Calculated properties

gas-phase ion-pair formation e⁻ + GeMe2Et → GeMe2⁻ + C2H5⁺ + e⁻ | ωB97M-V//ωB97X-D3(BJ) (remark: not checked against measurements) | thermochemical threshold E<sub>th</sub>(0 K) 9.36 eV